r2SCAN+D3(BJ) predicts that As10Te3 (R-3m, no. 166) has a cell length a of 3.859 angstrom, a unit-cell parameter c of 71.85 angstrom, a mass density of 6.085 g/cc, a mean distance to the closest neighbouring atom of 2.650 angstrom, a minimum first-shell coordination distance d_min of Te of 2.774 angstrom and a largest Te–ligand distance in the first coordination shell of 2.940 angstrom.
GGA-PBEsol gives MnB4 (Immm) a cell length a of 2.935 angstrom, a cell parameter along the b axis of 4.592 angstrom, a unit-cell parameter c of 5.351 angstrom, a mass density of 4.521 g/cc, a mean distance to the closest neighbouring atom of 1.774 angstrom and a minimum first-shell coordination distance d_min of Mn of 2.048 angstrom. In experiments on MnB4 (monoclinic), the density is 4.45 g/cm³ (theoretical density).
r2SCAN meta-GGA gives Al2GaP2As (I4mm) (+0.5% biaxial strain in the (110) plane) a cell length a of 3.634 angstrom, a unit-cell parameter c of 15.55 angstrom, a mass density of 4.214 g/cc, a mean distance to the closest neighbouring atom of 2.540 angstrom, a minimum first-shell coordination distance d_min of P of 2.507 angstrom and a largest P–ligand distance in the first coordination shell of 2.585 angstrom.
r2SCAN meta-GGA gives O9Pb3RuTiZr (Amm2, no. 38) a cell length a of 4.024 angstrom, a cell parameter along the b axis of 5.687 angstrom, a unit-cell parameter c of 17.27 angstrom, a mass density of 8.454 g/cc, a mean distance to the closest neighbouring atom of 2.056 angstrom and a minimum first-shell coordination distance d_min of Zr of 2.025 angstrom.